Calculated properties

Mg4SiGeO8 (space group I-4, tetragonal) by hybrid DFT (HSE06) (remark: doubtful: it includes the strain energy of another functional's geometry) => enthalpy of mixing ΔH_mix from the I-42d end members Mg2SiO4 and Mg2GeO4 4.252 meV per atom